1. TiPd2Zn (I4/mmm, no. 139): WC (remark: doubtful: it includes the strain energy of another functional's geometry) heat of formation -0.64 eV atom⁻¹
2. Sc3N (R-3c, no. 167): SevenNet-0 (machine-learned potential) heat of formation -0.99 eV atom⁻¹
3. Cr3Si-type Ta3Pt: RPA@r²SCAN heat of formation -0.42 eV atom⁻¹
4. YAl2 (P6/mmm): LDA heat of formation -0.54 eV atom⁻¹; vs measured: YAl2 (Fd-3m): formation enthalpy = -151 kJ/mol (298 K)